Simulation summary

According to PBE+D3(BJ), InGa3Te4 [P3m1] (+0.5% uniaxial strain along [1-100]) has a calculated VBM–CBM gap of 0.16 eV.
When ZrO2 (phase not stated) is measured, the band gap is 5.6 eV. According to PBE0, anatase-type ZrO$_{2}$ has a calculated VBM–CBM gap of 6.27 eV.
At the r²SCAN level, B$_{2}$NP [#160] (+1% (0001) biaxial strain) shows a calculated VBM–CBM gap of 0.66 eV.
At the PW91 level, lanthanum ruthenium aluminum oxide (La$_{2}$RuAlO$_{6}$) [#225] shows a calculated VBM–CBM gap of 0.00 eV.
At the WC level, zinc lead sulfide (ZnPbS$_{2}$) [#166] (remark: doubtful: so small a gap may close between the k-points) shows a calculated VBM–CBM gap of 0.08 eV.
According to r²SCAN, cadmium aluminum oxide (CdAl$_{4}$O$_{7}$) [#15] has a calculated VBM–CBM gap of 3.77 eV.
According to PBE, NaLiTaNbO6 [R3] (+3% biaxial strain in the (11-20) plane) has a calculated VBM–CBM gap of 2.99 eV.
At the GW (G₀W₀@PBEsol) level, Sn$_{2}$AsF [#31] (under 1 GPa) shows a calculated VBM–CBM gap of 0.33 eV.
When unstrained MnSe (NaCl type, Fm-3m) is measured, the band gap is 2.5 eV. According to PBEsol, manganese selenide (MnSe) [#36] (uniaxial strain ∥ [010]: +1%) has a calculated VBM–CBM gap of 1.32 eV.
At the PBEsol level, hafnium vanadium oxide (HfVO$_{4}$) [#123] (under 9 GPa) shows a calculated VBM–CBM gap of 0.00 eV.
In experiments on unstrained TiN (rock-salt (B1), Fm-3m), the band gap is 0 eV (a metal, no gap). At the WC level, titanium nitride (TiN) (uniaxially strained by +1.5% along [110], zero transverse strain) shows a calculated VBM–CBM gap of 0.00 eV.
At the revPBE level, lutetium niobium silicide (LuNbSi$_{2}$) [#26] (at the lattice parameters of ScNbSi$_{2}$) shows a calculated VBM–CBM gap of 0.00 eV.